{"formula": "CsAuClF2", "sg": "C2/m, No. 12", "xc": "r2SCAN+SOC", "theoretical band-gap energy [eV]": 1.40}
{"formula": "MgHgZn2TeSe3", "sg": "P1, No. 1", "xc": "vdW-DF2", "remark": "doubtful: it includes the strain energy of another functional's geometry", "ΔH_mix relative to MgHgZn2Te4 (I-4) and MgHgZn2Se4 (I-4) [meV per atom]": 8.545}
{"formula": "Ag11CuSn3Sb", "sg": "Pmm2, No. 25", "xc": "r2SCAN+SOC", "DOS within ~0.4 eV of E_F [states/eV per atom]": 0.255}
{"formula": "TiSiGe", "sg": "Fdd2, No. 43", "xc": "r2SCAN meta-GGA", "lattice parameter along the a axis [Å]": 4.912, "b [Å]": 8.642, "length of lattice vector c [Å]": 8.423, "density [g/cm³]": 5.521, "nearest-neighbor distance averaged over all atoms [Å]": 2.578, "closest atom–atom distance [Å]": 2.576}
{"formula": "cubic tantalum carbide", "case": "Cu substituting for Ta, 1-in-16 replacement", "xc": "HSE06 hybrid DFT", "remark": "doubtful", "substitutional energy [eV]": 4.85}
{"formula": "Fe3Ni8(001) slab", "sg": "C2/m, No. 12", "case": "8.6 Å thin film", "xc": "HSE12s", "DOS within ~0.2 eV of E_F [states/eV per atom]": 0.164}
{"formula": "AuSi7C8", "sg": "Cm, No. 8", "case": "pair in the far arrangement", "xc": "DFT-LDA", "remark": "doubtful: it includes the strain energy of another functional's geometry", "defect–defect interaction energy (negative if attractive) [eV]": -1.957}
{"formula": "V2RhPt", "sg": "Cmmm, No. 65", "case": "neutral vanadium vacancy, 32-atom host supercell", "xc": "DFT (PBEsol)", "DOS within ~0.4 eV of E_F [states/eV per atom]": 0.967}
{"formula": "γ′-trinickel aluminide(311) slab", "case": "4.2 Å thin film", "xc": "HSEsol", "DOS within ~0.2 eV of E_F [states/eV per atom]": 0.339, "spin polarization near the Fermi level [%]": -21.95, "largest local magnetic moment (spin contribution) [μB]": 0.923}
{"formula": "Au6CuAl2", "sg": "Fmmm, No. 69", "xc": "PET-OMat-S (machine-learned potential)", "softest optical mode frequency at q = 0 (negative if unstable) [cm-1]": 40.65}
{"formula": "BaSrMgAs2(100) slab", "sg": "Cmc2_1, No. 36", "case": "6.8 Å thin film", "xc": "DFT (PBEsol)", "valence band maximum below the vacuum level [eV]": 3.45}
{"formula": "InAl2P2As(10-10) slab", "sg": "P6_3mc, No. 186", "case": "3.5 Å thin film", "xc": "r2SCAN meta-GGA", "valence band maximum below the vacuum level [eV]": 5.29}